TaYAs (space group I4/mmm, tetragonal), biaxially strained by +2.25% in the (001) plane; PET-OMAD-S (machine-learned potential); lowest Γ-point phonon frequency excluding acoustic modes (imaginary reported as negative) 108.2 cm-1
GaRh2Ta (space group I4/mmm, tetragonal); vdW-DF-C09; V/N 14.6 Å^3/atom
SrGeF (space group R-3m, rhombohedral); DFT (LDA) (remark: doubtful: it includes the strain energy of another functional's geometry); formation enthalpy -2.36 eV/atom
In4Hg4Sr3Ba (space group Pm, monoclinic); DFT-r2SCAN; formation enthalpy -0.59 eV/atom
rhombohedral In2ZnS4 (space group R3m, rhombohedral), +1.5% biaxial strain parallel to (0001), zero out-of-plane strain; DD-RSH-CAM; computed lowest direct band-gap energy E_dir 1.453 eV; vs observed: unstrained In2ZnS4 (R3m): band gap = 2.86 eV (300 K, direct, allowed, optical)
Al5In2P3As4 (space group R3m, rhombohedral); DFT-r2SCAN; average electron effective mass 0.34 mₑ
GaOsMoLi (space group F-43m, cubic); DFT-PBEsol (remark: without LO-TO splitting); top zone-centre optical mode 449 cm-1
CuFeS (space group P4/nmm, tetragonal); DFT-r2SCAN; stiffness matrix element C33 63.94 GPa; stiffness matrix element C44 5.40 GPa; polycrystalline Poisson's ratio ν (Hill average) 0.303
Ca3GeO (space group Imma, orthorhombic); DFT-PBEsol; lowest Γ-point phonon frequency excluding acoustic modes (imaginary reported as negative) 14.53 cm-1
MoPt2-type Pt2V (space group Immm, orthorhombic), -2.25% biaxial strain parallel to (010), zero out-of-plane strain; DFT-HSE06 (remark: without LO-TO splitting); top zone-centre optical mode 264 cm-1
rhombohedral Ni3C, uniaxial ε_[11-20] = +2%, ε⊥ = 0; DFT-PBEsol (remark: without LO-TO splitting); top zone-centre optical mode 700 cm-1
Ga3In3Co4Mn2 (space group I4/mmm, tetragonal); DFT-PBEsol; energy of mixing ΔE_mix (reference states: MnCo2Ga3 and MnCo2In3, both in space group P4/mmm) 64.34 meV per atom; polycrystalline Poisson's ratio ν (Hill average) 0.328; aggregate compressional wave velocity VP 4.787 km s⁻¹; isotropic aggregate VS 2.420 km s⁻¹; θD from elastic constants 338.5 K